First-principles data

Calculations on orthorhombic VO (space group No. 59) with r2SCAN+U yield a hole effective mass along [010] of 2.7 m_e, a m*h,a of 3.1 m_e and an effective hole mass along the crystallographic c axis of 38 m_e.
With r²SCAN, we obtain for monoclinic K2NHS2O6 (space group No. 15) a crystal density of 2.52 g/cm³. In the lab, it shows a density of 2.515 g/cm³.
With r²SCAN, we obtain for hexagonal ordered W0.5Mo0.5Ru3 (space group No. 187) an interband part of Im ε(ω) at a photon energy of 3 eV of 42 and an interband part of Im ε(ω) at a photon energy of 5 eV of 12.
With r²SCAN, we obtain for orthorhombic BiCuS3 (space group No. 62) an elastic constant C11 of 58.5 GPa, an elastic constant C12 of 6.8 GPa, an elastic constant C13 of 17.5 GPa, an elastic constant C22 of 132 GPa, an elastic constant C23 of 41.4 GPa and an elastic constant C33 of 88.5 GPa.
With r²SCAN, we obtain for orthorhombic Gd3TaO7 (space group No. 63) an E_hull of 14 meV/atom, an atomization energy per atom of 7.25 eV atom⁻¹, a crystal density of 8.53 g/cm³ and a formation energy with SOC of -3.616 eV atom⁻¹.
Calculations on Tl5LaCl8 (space group I-4) with r2SCAN+rVV10 yield a density of states effective mass for electrons of 2.6 m_e, a CB effective density of states at 300 K of 1.1e+20 cm^-3, an energy separation between the two lowest conduction bands of 0.09 eV, a hole eff. mass of 1.7 m_e, a density of states effective mass of holes of 4.9 m_e and an effective density of states for holes at T = 300 K of 2.7e+20 cm^-3.
With r²SCAN, we obtain for Na4ZnPd3O8 (space group C2/m) a density of states effective mass for electrons of 0.74 m_e, a CB effective density of states at 300 K of 1.6e+19 cm^-3, an energy separation between the two lowest conduction bands of 0.53 eV, a hole eff. mass of 3.0 m_e, a density of states effective mass of holes of 5.0 m_e and an effective density of states for holes at T = 300 K of 2.8e+20 cm^-3.
With r2SCAN+rVV10, we obtain for TiTa2S6 (space group C2/m) an interband part of Im ε(ω) at a photon energy of 3 eV of 3.3 and an interband part of Im ε(ω) at a photon energy of 5 eV of 7.8.
Calculations on Y2Zn5Al3 (space group Ibam) with r²SCAN yield a ΔEf of -0.4 eV atom⁻¹.
Calculations on orthorhombic Mn6O7F5 (space group No. 38) with r2SCAN+U shifted to the HSE06 gap yield a refractive index along the a axis at 589 nm of 2.29, an index of refraction along b at a wavelength of 589 nm of 2.48 and a refractive index nc at 589 nm of 2.21.
With r²SCAN, we obtain for Ni3Zn2Ge (space group P-3m1) an ε′(633 nm) of -2.5 and an optical dielectric constant (imaginary part, 633 nm) of 11.
With r²SCAN, we obtain for cubic ZrNiIrIn (space group No. 216) a number of electrons in occupied 5s states per In atom of 1.1, an indium 5s band centre (filled states only, Fermi level at zero) of -7.05 eV, a number of electrons in occupied 5p states per In atom of 2.5 and an indium 5p band centre (filled states only, Fermi level at zero) of -3.70 eV.
Calculations on orthorhombic La2RhIn (space group No. 63) with r²SCAN yield a mean Bader charge on lanthanum atoms of 1.26 e, a mean Bader charge on rhodium atoms of -1.68 e and a mean Bader charge on indium atoms of -0.84 e.
With r²SCAN, we obtain for orthorhombic Pd2AuF11 (space group No. 72) a r2SCAN-calculated gap in the absence of spin-orbit effects of 0.93 eV.
Calculations on orthorhombic Ba2NiSb2 (space group No. 72) with HSE yield a theoretical VBM–CBM gap of 0.0 eV.
With r²SCAN, we obtain for hexagonal NiZn2Al6 (space group No. 189) an interband part of Im ε(ω) at a photon energy of 3 eV of 18 and an interband part of Im ε(ω) at a photon energy of 5 eV of 3.6.